Simulation summary

According to r2SCAN+U+rVV10, F12 Ni1 V2 (P$\bar{1}$, no. 2) has a valence band edge splitting ΔE$_{v}$ between spin channels of 0.30 eV and an opposite-spin conduction band edge above the CBM of 0.03 eV.
According to r2SCAN+rVV10, Gd1 I6 Y1 (C2, no. 5) has a valence band edge splitting ΔE$_{v}$ between spin channels of 0.06 eV and an opposite-spin conduction band edge above the CBM of 0.30 eV.
According to r²SCAN, EuO(OH) (P21/m) has a valence band edge splitting ΔE$_{v}$ between spin channels of 0.90 eV and an opposite-spin conduction band edge above the CBM of 3.69 eV.
According to r2SCAN+U, Cr1 Fe5 O24 P6 (R3, no. 146) has a valence band edge splitting ΔE$_{v}$ between spin channels of 0.59 eV and an opposite-spin conduction band edge above the CBM of 0.12 eV.
At the r2SCAN+U level, Mg1 O20 P4 V4 (P$\bar{1}$, no. 2) shows a valence band edge splitting ΔE$_{v}$ between spin channels of 1.42 eV and an opposite-spin conduction band edge above the CBM of 0.37 eV.
At the r2SCAN+U level, CrP2O7 (P21/c) shows a valence band edge splitting ΔE$_{v}$ between spin channels of 0.68 eV and an opposite-spin conduction band edge above the CBM of 1.93 eV.
According to r2SCAN+rVV10, Rb$_{8}$CmO$_{6}$ (P$\bar{1}$, no. 2) has a valence band edge splitting ΔE$_{v}$ between spin channels of 0.57 eV and an opposite-spin conduction band edge above the CBM of 0.88 eV.
According to r2SCAN+U, Ce1 Nb1 O6 Ra2 (C2/m, no. 12) has a valence band edge splitting ΔE$_{v}$ between spin channels of 3.05 eV and an opposite-spin conduction band edge above the CBM of 0.06 eV.
At the r²SCAN level, EuV2O6(IO3) (Pbcm) shows a valence band edge splitting ΔE$_{v}$ between spin channels of 0.08 eV and an opposite-spin conduction band edge above the CBM of 2.34 eV.
At the r2SCAN+U level, Ba1 O16 V8 (P$\bar{1}$, no. 2) shows a valence band edge splitting ΔE$_{v}$ between spin channels of 2.16 eV and an opposite-spin conduction band edge above the CBM of 0.87 eV.
According to r2SCAN+U, Cr2 Mo1 O6 Si1 (P1, no. 1) has a valence band edge splitting ΔE$_{v}$ between spin channels of 2.02 eV and an opposite-spin conduction band edge above the CBM of 0.71 eV.
At the r²SCAN level, B6 Bi3 O14 (P1, no. 1) shows a valence band edge splitting ΔE$_{v}$ between spin channels of 0.01 eV and an opposite-spin conduction band edge above the CBM of 3.62 eV.
At the r2SCAN+rVV10 level, C$_{14}$H$_{16}$MnN$_{2}$O$_{6}$ (P2$_{1}$/c, no. 14) shows a valence band edge splitting ΔE$_{v}$ between spin channels of 2.04 eV and an opposite-spin conduction band edge above the CBM of 0.04 eV.
At the r2SCAN+U+rVV10 level, Br11 K1 Mo2 (P$\bar{1}$, no. 2) shows a valence band edge splitting ΔE$_{v}$ between spin channels of 0.29 eV and an opposite-spin conduction band edge above the CBM of 1.87 eV.
According to r2SCAN+U, Cd1 Cr1 F6 K1 (P$\bar{3}$1c, no. 163) has a valence band edge splitting ΔE$_{v}$ between spin channels of 1.87 eV and an opposite-spin conduction band edge above the CBM of 0.01 eV.
According to r2SCAN+rVV10, C$_{10}$H$_{8}$AgCuN$_{5}$O$_{8}$ (P$\bar{1}$, no. 2) has a valence band edge splitting ΔE$_{v}$ between spin channels of 0.21 eV and an opposite-spin conduction band edge above the CBM of 0.20 eV.